Calculated properties

- Pt$_{7}$Ag (Fm-3m): DFT-PBEsol atomic volume 15 Å³/atom
- Ir$_{2}$RhNiAl$_{4}$ (P4mm), under biaxial strain of +1.5% in the (001) plane: DFT-PBE density of states within about 0.2 eV of the Fermi energy 0.352 states/eV per atom, total energy per atom referenced to zero strain 2.686 meV/atom, ⟨σ$_{∥}$⟩ (tension positive) 2.836 GPa
- AuBiNF (P3m1): rev-vdW-DF2 m$_{h}$* (harmonic average over directions) 1.381 mₑ
- Mo2SSe3, sheet: DFT-PBEsol (remark: doubtful) EA 3.7 eV